MoOsSi (molybdenum osmium silicide) in #62, no spin / PBE / formation energy from the elements -0.26 eV/atom
Cs<sub>2</sub>Li<sub>2</sub>Al<sub>3</sub>Cl<sub>13</sub> (cesium lithium aluminum chloride) in #1 / r2SCAN+rVV10 / cell volume per atom 27.1 Å³ per atom
Pb<sub>5</sub>I<sub>2</sub>F<sub>8</sub> in #160 / HSE06 / calculated E<sub>g</sub> (direct) 4.27 eV
titanium monohydride (TiH) in #166 / r2SCAN / calculated VBM–CBM gap 0.00 eV